Calculated properties

orthorhombic HoCsSiS4 (#19) | r2SCAN+rVV10 and r2SCAN (remark: signs depend on the cell's orientation) | d14: 0.3 pC/N | d25: 3.0 pC/N | d36: -2.1 pC/N
triclinic WCaON2 (#1) | r²SCAN (remark: signs depend on the cell's orientation) | d31: 2.6 pC/N | d32: -7.9 pC/N | d33: -19.9 pC/N | d34: 16.2 pC/N | d35: -21.0 pC/N | d36: -10.0 pC/N
triclinic V7TiO12 (#1) | r2SCAN+U and HSE06 (remark: signs depend on the cell's orientation) | d11: 1.6 pC/N | d12: -1.8 pC/N | d13: 0.8 pC/N | d14: -1.0 pC/N | d15: 2.9 pC/N | d16: -5.1 pC/N
monoclinic GaCd2AgSe2S2 (#8) | r2SCAN+rVV10 and r2SCAN (remark: signs depend on the cell's orientation) | d11: 3.3 pC/N | d12: 3.5 pC/N | d13: -4.3 pC/N | d15: -11.1 pC/N | d24: -2.6 pC/N | d26: 19.2 pC/N
monoclinic VO2F (#9) | r²SCAN (remark: signs depend on the cell's orientation) | d31: -16.5 pC/N | d32: 15.8 pC/N | d33: 23.8 pC/N | d35: -24.4 pC/N
monoclinic Cd2Ge2As3P (#5) | r2SCAN+rVV10 and r2SCAN (remark: signs depend on the cell's orientation) | d14: 3.1 pC/N | d16: -0.1 pC/N | d21: 1.1 pC/N | d22: 0.1 pC/N | d23: -1.7 pC/N | d25: -0.4 pC/N
triclinic GaPO3Se (#1) | r²SCAN (remark: signs depend on the cell's orientation) | d31: 3.6 pC/N | d32: 1.0 pC/N | d33: -5.2 pC/N | d34: -3.8 pC/N | d35: 7.2 pC/N | d36: -6.1 pC/N
triclinic TiHfO4 (#1) | r²SCAN (remark: signs depend on the cell's orientation) | d11: 0.3 pC/N | d12: -2.2 pC/N | d13: 0.5 pC/N | d14: 5.4 pC/N | d15: -1.0 pC/N | d16: 17.5 pC/N
hexagonal Al3InTe4 (#186) | r2SCAN+rVV10 and r2SCAN (remark: signs depend on the cell's orientation) | d15: -3.0 pC/N | d31: 0.1 pC/N | d33: -3.3 pC/N
monoclinic SrLiB3S6 (#9) | r²SCAN (remark: signs depend on the cell's orientation) | d31: -1.7 pC/N | d32: 0.5 pC/N | d33: -0.8 pC/N | d35: 1.2 pC/N
monoclinic YScO4 (#8) | r²SCAN (remark: signs depend on the cell's orientation) | d31: 2.1 pC/N | d32: -2.0 pC/N | d33: 0.2 pC/N | d35: 1.0 pC/N
orthorhombic SnZnN2 (#33) | r²SCAN (remark: signs depend on the cell's orientation) | d15: -6.0 pC/N | d24: -5.2 pC/N | d31: -2.4 pC/N | d32: -2.7 pC/N | d33: 5.0 pC/N
cubic In2Zn5Ba3O11 (#216) | r²SCAN (remark: signs depend on the cell's orientation) | d14: 6.7 pC/N
triclinic In2ZnTeSe3 (#1) | r2SCAN+rVV10 and r2SCAN (remark: signs depend on the cell's orientation) | d11: 1.7 pC/N | d12: -0.8 pC/N | d13: -0.8 pC/N | d14: -5.8 pC/N | d15: 1.0 pC/N | d16: 0.3 pC/N
Mn2ZrF8 (I-4) | r2SCAN+U and HSE06 (remark: signs depend on the cell's orientation) | d14: -2.4 pC/N | d15: 1.4 pC/N | d31: 0.0 pC/N | d36: 14.5 pC/N
triclinic WScMg2O6 (#1) | r2SCAN+U and HSE06 (remark: signs depend on the cell's orientation) | d21: -2.5 pC/N | d22: 2.4 pC/N | d23: -0.1 pC/N | d24: 2.5 pC/N | d25: -2.5 pC/N | d26: 1.5 pC/N
wurtzite BeSe (#186) | r²SCAN (remark: signs depend on the cell's orientation) | d15: 2.2 pC/N | d31: 0.9 pC/N | d33: -2.2 pC/N
Ga3Na4Si3O12Cl sodalite | r²SCAN (remark: signs depend on the cell's orientation) | d14: 6.6 pC/N
Cs4SrSn3Se9 (R3) | r2SCAN+rVV10 and r2SCAN (remark: signs depend on the cell's orientation) | d11: -2.6 pC/N | d14: -2.9 pC/N | d15: 0.8 pC/N | d22: 2.2 pC/N | d31: 1.2 pC/N | d33: 1.5 pC/N
monoclinic InSbSe (#8) | r2SCAN+rVV10 and r2SCAN (remark: signs depend on the cell's orientation) | d11: -7.2 pC/N | d12: -0.1 pC/N | d13: -3.0 pC/N | d15: -5.3 pC/N | d24: -5.2 pC/N | d26: -10.9 pC/N
Y3CoO6 (Cmc21) | r2SCAN+U and HSE06 (remark: signs depend on the cell's orientation) | d15: 11.6 pC/N | d24: -1.6 pC/N | d31: -0.4 pC/N | d32: -1.9 pC/N | d33: 0.6 pC/N
triclinic Ga2BaGeSe6 (#1) | r2SCAN+rVV10 and r2SCAN (remark: signs depend on the cell's orientation) | d21: 1.7 pC/N | d22: -6.3 pC/N | d23: 1.3 pC/N | d24: -0.2 pC/N | d25: -16.3 pC/N | d26: -8.0 pC/N
2H-GaAs | r²SCAN (remark: signs depend on the cell's orientation) | d15: 1.8 pC/N | d31: 0.8 pC/N | d33: -2.2 pC/N
monoclinic InMnCuTe3 (#8) | r2SCAN+rVV10 and PBEsol+U (remark: signs depend on the cell's orientation) | d31: 1.5 pC/N | d32: -0.1 pC/N | d33: -1.7 pC/N | d35: -0.8 pC/N